Computed values

We ran DFT-PBE on Hf3NbFe8 [P3m1, no. 156] (-1.6% [0001] uniaxial strain) and found that its density of states within about 0.4 eV of the Fermi level is 1.030 states/eV per atom, its spin polarisation near the Fermi level is -9.51 %, its largest spin moment on one atom is 1.747 μB, its energy relative to the unstrained cell is 2.682 meV/atom and its uniaxial stress, positive in tension is -3.872 GPa. When MnFeNi2P2 [Pmn21] (-2% uniaxial strain along [100]) is calculated with DFT (LDA), the density of states within about 0.4 eV of the Fermi level is 0.723 states/eV per atom, the spin polarisation near the Fermi level is -51.39 % and the largest spin moment on one atom is 2.405 μB. We ran rev-vdW-DF2 on Pb3C2Ge [P6_3mc, no. 186] (remark: doubtful: the average over energy may be far from the value at the Fermi level itself, and can even change the other way) and found that its density of states within about 0.4 eV of the Fermi level is 0.303 states/eV per atom. When ZrTa2Nb3N6 [Cm, no. 8] is calculated with DFT-PBEsol, the density of states within about 0.4 eV of the Fermi level is 0.274 states/eV per atom. We ran DFT (LDA) on MnPd [Pm-3m, no. 221] and found that its density of states within about 0.4 eV of the Fermi level is 0.658 states/eV per atom and its largest spin moment on one atom is 3.502 μB. In the lab, MnPd (P4/mmm) shows an ordered moment of 4.4 μB (for Mn, neutron diffraction). We ran DFT-PBE on W2NbMoGe2Si6 [Pm, no. 6] ((001) in-plane biaxial strain of -1%) and found that its density of states within about 0.4 eV of the Fermi level is 0.232 states/eV per atom. We ran DFT-PBE on Pd2NCl [P4_2, no. 77] and found that its density of states within about 0.4 eV of the Fermi level is 0.551 states/eV per atom. We ran DFT-PBEsol on TaWMoN3 [P-6m2, no. 187] and found that its density of states within about 0.4 eV of the Fermi level is 0.435 states/eV per atom. We ran DFT-PBEsol on In3B4As3Sb4 [R3m, no. 160] and found that its density of states within about 0.4 eV of the Fermi level is 0.152 states/eV per atom. We ran DFT-PBE on Ti3NbCo8 [R3m, no. 160] and found that its density of states within about 0.4 eV of the Fermi level is 1.411 states/eV per atom. When HfNb5N6 [P-6m2, no. 187] (-1.2% [11-20] uniaxial strain) is calculated with DFT (LDA), the density of states within about 0.4 eV of the Fermi level is 0.237 states/eV per atom. We ran PW91 on RuCoNi2Si8 [P4mm, no. 99] and found that its density of states within about 0.4 eV of the Fermi level is 0.298 states/eV per atom. We ran DFT (r2SCAN) on Ti2CoAl3 [Pmm2, no. 25] and found that its density of states within about 0.4 eV of the Fermi level is 0.625 states/eV per atom, its spin polarisation near the Fermi level is -2.85 % and its largest spin moment on one atom is 1.326 μB. We ran DFT (r2SCAN) on HfMn3Fe3SiGe5 [P2, no. 3] and found that its density of states within about 0.4 eV of the Fermi level is 0.493 states/eV per atom, its spin polarisation near the Fermi level is 3.38 % and its largest spin moment on one atom is 2.676 μB. We ran DFT-PBEsol on Nb3AsP2 [Cm, no. 8] (42% unlike-species pairs, Cm ordering) and found that its density of states within about 0.4 eV of the Fermi level is 0.269 states/eV per atom. When delta-MoN [P63mc] (-1% biaxial strain in the (0001) plane) is calculated with rev-vdW-DF2, the density of states within about 0.4 eV of the Fermi level is 0.409 states/eV per atom.